r2SCAN molecular dynamics predicts that the recoil ejection of Si from the surface of bare NiSi(010), in the setting Pnma, whose b is the shortest axis (kick along the outward normal to the Si atom, which has 4 Si-Ni and 1 Si-Si bonds to the surface and lies 0.01 Å below the highest atom, 1.13 nm² cell at 0 K, one trajectory after a recoil of 7.208 eV) has a force on Si at 77.07 fs (positive back toward the surface) of 0.94 eV/Å, a force on Si at 102.76 fs (positive back toward the surface) of 0.57 eV/Å and a force on Si at 135.76 fs (positive back toward the surface) of 0.32 eV/Å.